First-principles data

[r²SCAN] CrPt9Al2 in P4/mmm: elastic shear modulus = 92.5 GPa, modulus of elasticity = 246 GPa, Poisson's ratio ν = 0.33, density = 17.5 g cm⁻³, inverse volume compressibility = 243 GPa, elastic anisotropy (universal index) = 0.24